DFT results

* amorphous SiO2 with 4.1 OH per nm², band of the rock of CH3 bonded to Si (the highest in wavenumber of 3 such; 2 modes per cell) at the reacting site after the step O-H* + SiMe3Cl → O-SiMe2Cl* + CH4, 1.5 nm² cell: r2SCAN+rVV10 (remark: one small patch, and a learned potential made the glass; the product may have lower forms) fraction of the band's vibrational character from the assigned motion 76 %